Calculated properties

| compound | system | method | remark | result |
|---|---|---|---|---|
| amorphous Al2O3 on amorphous InGaZnO4 | interstitial O (charge +1; spin moment 1 μB; 5.5 Å into the amorphous InGaZnO4 from the interface; nearest its centre are O at 0.0 Å, O at 1.3 Å and Ga at 2.0 Å) in a stack | PBEsol on HSE06 geometries | atoms' shifts narrowly missed their lab check; one small model of the interface; includes a wider rearrangement of the stack | O 1s ΔBE due to the defect (initial state, single atom, r = 1.3 Å from the defect centre) 2.58 eV; Ga 2p ΔBE due to the defect (initial state, single atom, r = 2.0 Å from the defect centre) 0.51 eV; In 3d ΔBE due to the defect (initial state, single atom, r = 2.5 Å from the defect centre) 0.26 eV; O 1s ΔBE due to the defect (initial state, single atom, r = 2.5 Å from the defect centre) 0.21 eV; O 1s ΔBE due to the defect (initial state, single atom, r = 2.6 Å from the defect centre) 0.35 eV; O 1s ΔBE due to the defect (initial state, single atom, r = 2.8 Å from the defect centre) 0.44 eV |
| Ti3AlC(001)/a-HfO2/Ti3AlC(001) stack | interstitial O (1.8 Å into the amorphous HfO2 from the electrode's outer plane; nearest its centre are O at 0.0 Å, Al at 1.8 Å and Hf at 2.0 Å) in a stack | PBEsol on r2SCAN geometries | atoms' shifts narrowly missed their lab check; one small model of the interface; the stack's own moments are left out | O 1s ΔBE due to the defect (initial state, single atom, r = 3.2 Å from the defect centre) -0.03 eV; O 1s ΔBE due to the defect (initial state, single atom, r = 3.4 Å from the defect centre) 0.29 eV; Ti 2p ΔBE due to the defect (initial state, single atom, r = 3.4 Å from the defect centre) -0.05 eV; O 1s ΔBE due to the defect (initial state, single atom, r = 3.5 Å from the defect centre) 0.01 eV; Ti 2p ΔBE due to the defect (initial state, single atom, r = 3.5 Å from the defect centre) -0.03 eV; O 1s ΔBE due to the defect (initial state, single atom, r = 3.6 Å from the defect centre) -0.02 eV |